Calculations on a (001)-cut slab of MgCd4O5 (around 9 Å in thickness) with r²SCAN yield an electron affinity of 4.2 eV.

With PET-MAD-S 1.6 (machine-learned potential), we obtain for the (11-20) face of trigonal HfWSi2C4 in P3m1, no. 156 (t_film = 4.8 Å) an E_surf of 2.1 J m-2.